Formula & Symmetry & Functional & Compression modulus [GPa] \\
\hline
MgV$_{2}$Ga$_{4}$ & I4/mmm & HSE06 & 120 \\